Crystal	Symmetry	Theory	Calculated absorption edge offset above E_g [eV]	Photon energy at which the direct absorption coefficient reaches 10 μm⁻¹ [eV]	Optical absorption coefficient for vertical transitions at a wavelength of 589 nm [per μm]	Photovoltaic efficiency limit of a 0.5 μm film from direct optical transitions [%]
Bi4 S9 Y2	No. 165	r2SCAN shifted to the HSE06 gap+SOC	0.52	2.08	11	19.8
K2TlUCl8	P2/m	r2SCAN+U shifted to the HSE06 gap	0.11	2.41	2.8	24.2